Y3Rh2Au3 (P-62m)
functional: DFT (r2SCAN)
D(E) averaged from about 0.4 eV below to about 0.4 eV above E$_{F}$: 0.453 states/eV per atom

NiWTi$_{2}$ (P4/mmm), neutral point defect Ni$_\text{Ti}$, cell size N$_{atoms}$ = 32
functional: DFT (r2SCAN)
D(E) averaged from about 0.4 eV below to about 0.4 eV above E$_{F}$: 0.933 states/eV per atom